Calculated properties

Zn₂Ir₄TiGe (P4/mmm)
functional: r²SCAN
unscreened intraband plasma energy: 3.46 eV
lowest bare plasma energy over all polarisations: 2.86 eV
lowest plasmon frequency: 20.22 eV
fraction of incident sunlight absorbed by an opaque specimen: 49 %
luminous transmittance of a 10 nm thick film: 20 %
spectral width of the indefinite-permittivity range: 0.00 eV

IrRhMgY (F4̄3m)
functional: r²SCAN
unscreened intraband plasma energy: 6.17 eV
lowest plasmon frequency: 13.31 eV
plasmonic quality factor −ε1/ε2 at 633 nm: 0.66
fraction of incident sunlight absorbed by an opaque specimen: 35 %
luminous transmittance of a 10 nm thick film: 34 %
mean ε2 over 800–2500 nm (interband only, no Drude term): 31

Co₆Fe (I4/mmm)
functional: r²SCAN
unscreened intraband plasma energy: 7.61 eV
lowest bare plasma energy over all polarisations: 7.27 eV
lowest plasmon frequency: 15.43 eV
plasmonic quality factor −ε1/ε2 at 633 nm: 0.09
fraction of incident sunlight absorbed by an opaque specimen: 30 %
luminous transmittance of a 10 nm thick film: 29 %

Zn₅Ag₂ (R3̄m)
functional: r²SCAN
unscreened intraband plasma energy: 8.48 eV
lowest bare plasma energy over all polarisations: 8.22 eV
lowest plasmon frequency: 10.75 eV
plasmonic quality factor −ε1/ε2 at 633 nm: 0.86
fraction of incident sunlight absorbed by an opaque specimen: 22 %
luminous transmittance of a 10 nm thick film: 16 %

Sr2AgIn7 (P-4m2)
functional: r²SCAN
unscreened intraband plasma energy: 4.27 eV
lowest bare plasma energy over all polarisations: 2.08 eV
lowest plasmon frequency: 10.92 eV
plasmonic quality factor −ε1/ε2 at 633 nm: 0.18
fraction of incident sunlight absorbed by an opaque specimen: 38 %
luminous transmittance of a 10 nm thick film: 19 %

ordered Hf₀.₅Ti₀.₅B₂ (Immm)
functional: r²SCAN
unscreened intraband plasma energy: 4.13 eV
lowest bare plasma energy over all polarisations: 3.99 eV
lowest plasmon frequency: 22.26 eV
fraction of incident sunlight absorbed by an opaque specimen: 44 %
luminous transmittance of a 10 nm thick film: 22 %
spectral width of the indefinite-permittivity range: 0.00 eV

Hf3Co4Zn (R-3m)
functional: r²SCAN
unscreened intraband plasma energy: 3.60 eV
lowest plasmon frequency: 15.00 eV
fraction of incident sunlight absorbed by an opaque specimen: 49 %
luminous transmittance of a 10 nm thick film: 23 %
spectral width of the indefinite-permittivity range: 0.00 eV
mean ε2 over 800–2500 nm (interband only, no Drude term): 21

LiGdCu2P2 (P-3m1)
functional: r²SCAN
unscreened intraband plasma energy: 1.75 eV
lowest bare plasma energy over all polarisations: 1.66 eV
lowest plasmon frequency: 16.45 eV
fraction of incident sunlight absorbed by an opaque specimen: 56 %
luminous transmittance of a 10 nm thick film: 28 %
spectral width of the indefinite-permittivity range: 0.00 eV

RuIr (P-6m2)
functional: r²SCAN
unscreened intraband plasma energy: 8.22 eV
lowest bare plasma energy over all polarisations: 8.09 eV
fraction of incident sunlight absorbed by an opaque specimen: 27 %
luminous transmittance of a 10 nm thick film: 7 %
spectral width of the indefinite-permittivity range: 0.00 eV
mean ε2 over 800–2500 nm (interband only, no Drude term): 53

CuLaPO (P4/nmm)
functional: r²SCAN
unscreened intraband plasma energy: 3.41 eV
lowest bare plasma energy over all polarisations: 0.64 eV
lowest plasmon frequency: 1.45 eV
optical transparency window width ΔE above the plasmon: 0.44 eV
fraction of incident sunlight absorbed by an opaque specimen: 63 %
luminous transmittance of a 10 nm thick film: 58 %

Sn₂ZrSc₃ (Cmmm)
functional: r²SCAN
unscreened intraband plasma energy: 2.63 eV
lowest bare plasma energy over all polarisations: 1.99 eV
lowest plasmon frequency: 14.64 eV
fraction of incident sunlight absorbed by an opaque specimen: 48 %
luminous transmittance of a 10 nm thick film: 29 %
spectral width of the indefinite-permittivity range: 0.00 eV

PdRhRu (P4/nmm)
functional: r²SCAN
unscreened intraband plasma energy: 6.75 eV
lowest bare plasma energy over all polarisations: 4.68 eV
lowest plasmon frequency: 9.31 eV
plasmonic quality factor −ε1/ε2 at 633 nm: 1.1
fraction of incident sunlight absorbed by an opaque specimen: 18 %
luminous transmittance of a 10 nm thick film: 11 %

Ti2Ni (Fd-3m)
functional: r²SCAN
unscreened intraband plasma energy: 1.58 eV
lowest plasmon frequency: 16.67 eV
fraction of incident sunlight absorbed by an opaque specimen: 44 %
luminous transmittance of a 10 nm thick film: 17 %
mean ε2 over 800–2500 nm (interband only, no Drude term): 36

RuNiVGe (I4̄m2)
functional: r²SCAN
unscreened intraband plasma energy: 2.28 eV
lowest bare plasma energy over all polarisations: 2.08 eV
lowest plasmon frequency: 17.31 eV
fraction of incident sunlight absorbed by an opaque specimen: 41 %
luminous transmittance of a 10 nm thick film: 14 %
spectral width of the indefinite-permittivity range: 0.00 eV

PtPd₂Ge (Fmmm)
functional: r²SCAN
unscreened intraband plasma energy: 2.36 eV
lowest bare plasma energy over all polarisations: 2.16 eV
lowest plasmon frequency: 23.09 eV
plasmonic quality factor −ε1/ε2 at 633 nm: 0.04
fraction of incident sunlight absorbed by an opaque specimen: 39 %
luminous transmittance of a 10 nm thick film: 16 %

Zn₂PtPd (P4/mmm)
functional: r²SCAN
unscreened intraband plasma energy: 7.13 eV
lowest bare plasma energy over all polarisations: 6.11 eV
plasmonic quality factor −ε1/ε2 at 633 nm: 0.44
fraction of incident sunlight absorbed by an opaque specimen: 33 %
luminous transmittance of a 10 nm thick film: 33 %
mean ε2 over 800–2500 nm (interband only, no Drude term): 17

2H-NiAgO₂ (P6₃/mmc)
functional: r2SCAN+U
unscreened intraband plasma energy: 3.08 eV
lowest bare plasma energy over all polarisations: 2.36 eV
lowest plasmon frequency: 7.61 eV
fraction of incident sunlight absorbed by an opaque specimen: 64 %
luminous transmittance of a 10 nm thick film: 68 %
spectral width of the indefinite-permittivity range: 0.24 eV

BiBeNb (Cmcm)
functional: r2SCAN+rVV10
unscreened intraband plasma energy: 3.88 eV
lowest bare plasma energy over all polarisations: 2.01 eV
lowest plasmon frequency: 17.41 eV
fraction of incident sunlight absorbed by an opaque specimen: 48 %
luminous transmittance of a 10 nm thick film: 24 %
spectral width of the indefinite-permittivity range: 0.00 eV

Zn₄AgCu (P4/mmm)
functional: r²SCAN
unscreened intraband plasma energy: 8.78 eV
lowest bare plasma energy over all polarisations: 8.42 eV
lowest plasmon frequency: 11.93 eV
plasmonic quality factor −ε1/ε2 at 633 nm: 0.40
fraction of incident sunlight absorbed by an opaque specimen: 24 %
luminous transmittance of a 10 nm thick film: 19 %

Ga₂VTi (P4/mmm)
functional: r²SCAN
unscreened intraband plasma energy: 3.87 eV
lowest bare plasma energy over all polarisations: 3.76 eV
lowest plasmon frequency: 16.15 eV
fraction of incident sunlight absorbed by an opaque specimen: 47 %
luminous transmittance of a 10 nm thick film: 26 %
spectral width of the indefinite-permittivity range: 0.00 eV

Ir₆YSi₄ (P6̄m2)
functional: r²SCAN
unscreened intraband plasma energy: 2.76 eV
lowest bare plasma energy over all polarisations: 2.47 eV
lowest plasmon frequency: 22.15 eV
fraction of incident sunlight absorbed by an opaque specimen: 50 %
luminous transmittance of a 10 nm thick film: 24 %
spectral width of the indefinite-permittivity range: 0.00 eV

WCoB (Pnma)
functional: r²SCAN
unscreened intraband plasma energy: 1.95 eV
lowest bare plasma energy over all polarisations: 1.65 eV
fraction of incident sunlight absorbed by an opaque specimen: 40 %
luminous transmittance of a 10 nm thick film: 15 %
spectral width of the indefinite-permittivity range: 0.00 eV
mean ε2 over 800–2500 nm (interband only, no Drude term): 48

La6PtSe3S2 (C2/m)
functional: r2SCAN+rVV10
unscreened intraband plasma energy: 2.38 eV
lowest bare plasma energy over all polarisations: 1.55 eV
lowest plasmon frequency: 11.60 eV
plasmonic quality factor −ε1/ε2 at 633 nm: 0.36
fraction of incident sunlight absorbed by an opaque specimen: 53 %
luminous transmittance of a 10 nm thick film: 75 %

InTaHf₂C₂ (P6₃/mmc)
functional: r²SCAN
unscreened intraband plasma energy: 3.73 eV
lowest bare plasma energy over all polarisations: 3.00 eV
lowest plasmon frequency: 17.72 eV
fraction of incident sunlight absorbed by an opaque specimen: 46 %
luminous transmittance of a 10 nm thick film: 21 %
spectral width of the indefinite-permittivity range: 0.00 eV